First-principles data

[PBE0-D3(BJ)//ωB97X-D3(BJ)] gas-phase dissociative ionization e⁻ + BMe3(NMe3) → BMe3⁺ + NMe3 + 2 e⁻ (remark: not checked against measurements): thermochemical threshold energy at 0 K = 10.22 eV
[rev-vdW-DF2] 5-layer stack of BN in Ab Bc Ca Ac Ba stacking, sites lettered from the bottom, anions in capitals (remark: not checked against measurements): lattice constant (fixed at the lone layer's) = 2.509 Å, interlayer binding energy (per interface) = 21.24 meV/Å², electrostatic potential step (vacuum above minus below) = 141.5 mV, out-of-plane 2D polarization (positive upward) = 1.253 pC/m